First-principles data

| compound | space group | case | method | remark | change in work of separation per Sb solute atom vs. the undoped crystal, without surface relaxation [eV] | peak cohesive stress in unrelaxed cleavage, approximated by the stress at r2SCAN's peak-stress opening [GPa] | relative change in peak traction compared with the pure crystal, estimated at the r2SCAN peak opening [%] |
|---|---|---|---|---|---|---|---|
| Rh | Fm-3m | cleavage through a sheet of Sb on Rh sites in the (111) plane, 1 Sb per 4 primitive in-plane unit cells (planar density 4.0 × 10¹⁴ cm⁻²), electrically neutral cell, fracture plane between layers initially 2.19 Å apart | PBEsol on rescaled r²SCAN geometries | not checked against measurements | -1.43 | 30.9 | -18.2 |